Formula, Method, ΔEv (HfO2 relative to Bi12GeO20) [eV], ΔEc (HfO2 relative to Bi12GeO20) [eV]
t-HfO2(100) on sillenite-type Bi12GeO20(110), r2SCAN+rVV10 with HSE06 band edges, -0.406, 2.53